transition-state theory on optB88-vdW//r²SCAN+rVV10 gives the reaction N-H* + PH2(tBu) → N-PH2* + isobutane (PH2(tBu) = (tert-butyl)phosphine) on amorphous Si2N2O with 1.7 NH2, 3.4 OH and 3.4 NH per nm² (1.18 nm² cell, gas at 10 Pa) (remark: r2SCAN+rVV10 missed its lab check on sticking probabilities; its edge-sharing tetrahedra may be unusually reactive; one patch of a glass that a learned potential made; the slab has a lower form; with estimated vibrations) a log10 of the rate constant from the adsorbed state in s⁻¹ at 250 °C of -17.7.

r²SCAN+rVV10//rev-vdW-DF2 gives the reaction Co(tmeda)Cl* → CoCl* + tmeda* on Si-terminated CoSi2(111) (tmeda: tetramethylethylenediamine) (remark: this method puts whole depositions too far uphill) an energy of reaction with all species adsorbed separately of -0.15 eV.

r²SCAN+rVV10//rev-vdW-DF2 gives the bond-breaking step CH4* → CH3* + hydrogen adatom on rhodium (111) with a preadsorbed CH density of 4.0 nm⁻² (A = 1.01 nm²) (remark: the same calculation in rev-vdW-DF2 missed its lab check on clean surfaces' barriers; the slab's lower magnetic state isn't used) an ETS − EIS, with the adsorbed reactant as initial state of 0.59 eV, a reverse Ea relative to isolated adsorbed products of 0.57 eV, an ETS relative to the gas-phase reactant of 0.37 eV and a ΔETS relative to the clean surface (gas-phase reference for both) of 0.00 eV.

ωB97M-V/C-PCM//B3LYP-D4 predicts that H3PO4-induced scission of the Si–O linkage of SiH3-OH in the aqueous phase (associative pathway, 3 additional explicit waters, etchant concentration 1 mol/L) (remark: this method missed its lab check) has a ΔGRC relative to isolated reactants (T = 25 °C) of 11.0 kJ/mol, a Gibbs energy change at 25 °C on going from the separated reactants to transition state 1 (Si-O formation accompanied by 2 H transfers) of 63.7 kJ/mol, a G(adduct intermediate) − G(separated reactants) at 25 °C of 21.2 kJ/mol and a G(product complex) − G(separated reactants) at 25 °C of 3.8 kJ/mol.

HSE06 ΔSCF on r²SCAN+rVV10 geometries predicts that a surface Al atom (bonded to 4 O, and to F of the adsorbate; 2.4 Å below the adsorbate-free surface's top heavy atom) beside intact adsorbed MoF6 on am-Al2O3 with a surface OH concentration of 7.2 per nm² (adsorbate coverage of 0.90 per nm²) (remark: its lab check passed, but had no case like this; one small patch, and a learned potential made the glass; the surface is metastable, as it has a lower form; includes a rearrangement of the slab; its calibration, in a metal, may not carry over; at best metastable, as a reacted form is lower; a bond of the surface opens) has an Al 2p3/2 BE (vs. E_vac of the adsorbate-free surface, one-point calibration to experiment) of 80.20 eV.

PBEsol gives coherently strained Pd on Ag(110) (remark: the same calculation in r2SCAN+rVV10 missed its lab check on wetting) a layer 1 addition energy per atom, relative to the equilibrium bulk metal (negative: wets) of 0.33 eV, a per-atom energy of added monolayer 2 with the unstrained bulk metal as zero of 0.15 eV, a per-atom energy of added monolayer 3 with the unstrained bulk metal as zero of 0.08 eV, a change in surface energy on adding the first monolayer, relative to the bulk metal of 0.46 J m-2, an Eb per atom at 1 ML vs. free atoms (positive = bound) of 4.11 eV and an energy per film atom to move the first monolayer from on top of the substrate to just below its top layer of -0.38 eV.

rev-vdW-DF2 predicts that CH2C(CH2)NC(CH3)NCCH2* → CH3C(N)NC(CH2)CH2* + CH2C* on Ni-terminated δ-Ni2Si(100) (lattice parameters b < a < c) (remark: this method missed its lab check) has an ETS − EIS, with the adsorbed reactant as initial state of 1.37 eV.

ωB97M-V without VV10//ωB97X-D3(BJ) predicts that gaseous LaCp (name: (cyclopentadienyl)lanthanum) (remark: not checked against measurements; a ground state's spin is unsure; spin-contaminated) has a static isotropic electronic polarizability α_iso of 36.7 Å3.

PBE0-D3(BJ)//ωB97X-D3(BJ) gives the gas-phase dissociative ionization e⁻ + InMeF2 → InF2⁺ + CH3 + 2 e⁻ (remark: not checked against measurements) a thermochemical onset at 0 K of 11.66 eV.

RPBE on rescaled PBEsol geometries predicts that a suspended 1.25 nm diameter [100]-oriented nanowire of Pt in Fm-3m (longitudinal transport at 300 K, 32 atoms per period) (remark: not checked against measurements) has a ballistic conductance at E − EF = -0.2 eV of 14.6 G₀, a ballistic conductance at E − EF = -0.1 eV of 16.3 G₀, a ballistic conductance at E − EF = +0.1 eV of 18.2 G₀ and a ballistic conductance at E − EF = +0.2 eV of 14.8 G₀.

HSE06 predicts that the F-Ti pair (F_i–Ti_Hf) in m-HfO2 (most stable configuration of each charge state) (remark: the supercell may bias an open shell's anisotropy; not checked against measurements) has an algebraically smallest eigenvalue of Pij, the elastic dipole tensor, in the -2 charge state with EF at the valence-band edge (positive if the crystal expands) of -0.7 eV, an intermediate principal double-force moment of the defect (elastic dipole, positive = expansive), charge -2, Fermi level at the top of the valence band of -0.1 eV and a maximum eigenvalue of the elastic dipole tensor Pij for q = -2 and EF = E_VBM (positive = expansive) of 5.0 eV.

PBE0-D3(BJ)/SMD//B3LYP-D4 with no outer waters predicts that the aqueous conversion of [Hf(C3H2O4)(H2O)6]²⁺ (square antiprismatic, singlet, ligand bound by 2 carboxyl O) to [Hf(C3H3O4)(OH)(H2O)5]²⁺ (dodecahedral, singlet, ligand bound by 2 carboxyl O, protonated at carboxyl O) (balanced by liquid water; ligand, in any protonation state: malonate) (remark: not checked against measurements) has a change in standard Gibbs free energy at 25 °C of 10.5 kJ/mol.

a mean-field microkinetic model on RPBE//rev-vdW-DF2 (worse than guessing on published processes) gives thermal ALD of Al3Ta on Al-terminated Al3Ta(110) from TaBr5, then Al(C2H5)3 (doses: 10 Pa for 2 s then 100 Pa for 10 s, with 5 s purges) (remark: this model missed its lab check; saturation is unsure, as dense layers rebuild the surface; no growth of Al3Ta; that may be false, as this functional puts deposition too far uphill) a net Al loading per cycle at T = 200 °C of 0.00 atoms/nm² and a net Ta loading per cycle at T = 200 °C of 0.00 atoms/nm².

r2SCAN gives a Ti vacancy (V_Ti) in TiSi2 in Fddd (a shortest, b intermediate, c longest) (remark: not checked against measurements) a ΔVm (c axis) of 8.4 Å3, an effective attempt frequency from the Vineyard formula, c direction of 31 THz and a modulus of the saddle-point imaginary phonon frequency for c-axis migration of 4.7 THz.

transition-state theory on RPBE with r²SCAN+rVV10's prefactor gives an isolated Mo adatom on a pseudomorphic Pd monolayer on Ru(0001) (remark: not checked against measurements; functionals disagree on its spin; the added element's arrangement is assumed; only a scale, as the barrier is under 3 kT) a site-to-site jump frequency per path along the easiest direction at 25 °C of 7.3e+10 s⁻¹, a site-to-site jump frequency per path along the easiest direction at 100 °C of 1.3e+11 s⁻¹, a site-to-site jump frequency per path along the easiest direction at 250 °C of 2.5e+11 s⁻¹ and a site-to-site jump frequency per path along the easiest direction at 400 °C of 3.6e+11 s⁻¹.

PBEsol predicts that diffusion of the interstitial O along the Σ5 (210)[001] symmetric tilt grain boundary in CsCl-type NiAl (remark: not checked against measurements) has an Em along [001] of 0.28 eV, an Em along [1-20] of 2.18 eV, a lowest activation energy for migration along the boundary minus that in the bulk of 0.13 eV and a migration barrier in the easiest direction minus the bulk's, plus the segregation energy of -1.95 eV.

PBEsol (partly with r²SCAN force constants) + T-matrix and Boltzmann transport gives Zn-site Al (Al_Zn) in B4 ZnO (+1 charge state, 1 × 10²⁰ defects per cm³, excluding scattering by free carriers, isotropic average) (remark: the same calculation in r2SCAN missed its lab check on dopants that give free carriers; the defect's scattering is probably a little low) a lattice thermal conductivity κL at 200 K of 61.9 W/(m K), a lattice thermal conductivity κL at 400 K of 27.9 W/(m K) and a lattice thermal conductivity κL at 600 K of 17.2 W/(m K).

r²SCAN+rVV10 with PBEsol's Born charges and ε∞ predicts that perovskite SrTiO3 with 1 substitutional Ca_Ti and 1 V_O in 8 formula units (0 K clamped monodomain response, lowest-energy atomic arrangement found, zero-stress geometry in P1, axes apc ≤ bpc ≤ cpc) (remark: this method missed its lab check; a very soft mode makes the permittivity uncertain along one axis; the cell is polar, so this may be a frozen ferroelectric's response; omits the quantum motion that keeps real SrTiO3 non-polar) has a ⟨εs⟩ of 93.4, a static dielectric constant along a of 64.6, a static κ along the b axis of 135 and a static dielectric constant along c of 81.1.

HSE06//r²SCAN+rVV10 predicts that initially clean AlN(10-10) after adsorption of 6.5 F atoms per nm² (cell area 0.93 nm²) (remark: a rebuilt layer, which a real surface needn't reach) has a HOMO level of the slab's upper half relative to vacuum of -6.80 eV and an E_LUMO − E_vac for the upper half of the slab of -3.17 eV.

transition-state theory on PBE0-D3(BJ) gives the gas-phase reaction SbH2(OSiMe3) → SbH + SiMe3(OH) (remark: not checked against measurements; the products need a change of spin) a log10 of the first-order rate coefficient at the high-pressure limit, in s⁻¹, at 200 °C of -8.7, a log10 of the first-order rate coefficient at the high-pressure limit, in s⁻¹, at 300 °C of -4.9 and a log10 of the first-order rate coefficient at the high-pressure limit, in s⁻¹, at 400 °C of -2.1.

B2GP-PLYP-D3(BJ)//ωB97X-D3(BJ) predicts that non-resonant production of the Pt⁺/I⁻ ion pair by electron impact on gaseous PtI (remark: not checked against measurements) has a thermochemical onset at 0 K of 8.55 eV.

HSE06 predicts that YNiGe2 in Cmcm (r2SCAN-relaxed structure, a < c < b) has an areal ballistic conductance for transport normal to the (001) plane of 0.572 ×10¹⁵ S/m², an areal ballistic conductance for transport normal to the (100) plane of 0.533 ×10¹⁵ S/m², an areal ballistic conductance for transport normal to the (010) plane of 0.392 ×10¹⁵ S/m², an areal ballistic conductance for transport normal to the (110) plane of 0.531 ×10¹⁵ S/m², an areal ballistic conductance for transport normal to the (101) plane of 0.543 ×10¹⁵ S/m² and an areal ballistic conductance for transport normal to the (011) plane of 0.566 ×10¹⁵ S/m².

ωB97M-V//ωB97X-D3(BJ) predicts that dissociative electron capture by gaseous ZnCl(OCH2CF3) to give Zn(OCH2CF3)⁻ and atomic chlorine (remark: not checked against measurements) has a thermochemical onset at 0 K of 2.37 eV.

r2SCAN predicts that an O atom (neighbours Ga at 1.85 Å (which has 5 O), Ga at 1.92 Å (5 O), In at 2.19 Å (6 O)) in amorphous In-Ga oxide (In:Ga = 3:1) (defect-free, quenched sample 4) (remark: not checked against measurements; a learned potential made the glass) has an O 1s BE shift (initial state only) vs. mean O BE of the defect-free film of -0.65 eV.

DD-PBE0 on HSE06 geometries gives the H-vacancy pair (H_i–V_Si) in zinc-blende SiGe (an ordered alloy, charge 0, spin 1/2, about Cs symmetry, nucleus: Si with 4 Ge at 2.40 to 2.41 Å, 6.08 Å from the atom with the most spin, mean of 2 alike) a Voronoi spin population of the atom of 0.019 electrons.

PBEsol predicts that the band of the bend of SiH bonded to two Si and Sn (the lower in wavenumber of 2 such; one mode per cell) at the reacting site after the step SiH4(g) → SiH3* + H* (at the two atoms of one dimer (bare Si and bare Sn)) on clean Si(001)-(2×1) surface (simulation cell of 2.4 nm²) (remark: not checked against measurements; the product may have lower forms) has a surface-normal component of the infrared intensity per cell of 0.1 km/mol.

r²SCAN with semicore states predicts that a Zn atom (bonded to 5 O at 1.98 to 2.35 Å) in a-InGaZnO4 (no defects, quench #1) (remark: such values missed their lab check; a learned potential made the glass) has a ⁶⁷Zn NQCC (C_Q) of 16.8 MHz.

TASK predicts that near-interfacial H_i defect in an a-HfO2/a-In3GaZn2O8 stack (amorphous In3GaZn2O8 layer, 0.8 Å away from interface 2, bonded to 1 oxygen when the charge is +1 and to 1 indium when it is -1) (remark: one site in one model; one charge is only metastable; the same calculation in HSE06 missed its lab check) has a thermodynamic transition level ε(+1/-1) relative to the valence band maximum of amorphous In3GaZn2O8 of 2.86 eV.

ωB97X-D3(BJ) predicts that gaseous BCl(OMe)⁻ (singlet, anion of: chloro(methoxo)boron) has a zero-point vibrational energy of 1.216 eV, a lowest harmonic vibrational frequency of 118 cm-1 and a highest normal-mode frequency (harmonic) of 3091 cm-1.

r2SCAN predicts that an In atom (bonded to 6 O; to 5 O without the defect; 3.84 Å from the defect) at interstitial H (charge -1; as H on metal; nearest metals Zn at 1.6 Å, Zn at 1.7 Å, In at 2.9 Å, In at 3.1 Å and Zn at 3.3 Å) in In-Ga-Zn oxide (amorphous, 2:1:3 metal atomic ratio) (remark: not checked against measurements; a learned potential made the glass; usually not the lowest form at this charge; without the cell's charged background, about 0.2 eV higher per unit of positive charge; with the core hole its sign may differ) has an In 1s BE shift (initial state only) vs. mean In BE of the defect-free film of -0.04 eV and an In 1s binding energy shift in the initial-state approximation, relative to the same atom without the defect of -0.12 eV.

RPBE on rescaled PBEsol geometries gives the step along [010] on the (100) surface of Ir in Fm-3m (unreconstructed, one layer high, from the vicinal (301) surface with terraces 5.8 Å wide) (remark: the same calculation in r2SCAN+rVV10 missed its lab check) an energy to form one repeat length of step edge of 426 meV and a step line energy of 109.6 meV/Å.

r2SCAN gives RuAl in Pm-3m (under a constant hydrostatic tension of 2 GPa, in shear on (110) along [001], other stresses relaxed, stress and strain counted from the hydrostatic state) (remark: run without spin, though a magnetic state lies lower at the highest stress; past the first instability in r2SCAN) a strain normal to the shear plane at 21% shear strain of 4.9 %, a strain normal to the shear plane at 22.7% shear strain of 5.6 %, a strain normal to the shear plane at 24.5% shear strain of 6.2 % and a strain normal to the shear plane at 28% shear strain of 7.4 %.